Calculated properties

Task: estimate the HSE06 result for hexagonal BaAg2Ge3 (P6/mmm).
Answer: theoretical band gap 0.00 eV